Computed values

| crystal | symmetry | method | volume per atom [Å3/atom] |
|---|---|---|---|
| Zr3Tl2C2 | R-3m | r²SCAN | 18.3 |